Computed values

1. LaIr3Si2 (#191): vdW-DF density of states within about 0.2 eV of the Fermi level 0.259 states/eV per atom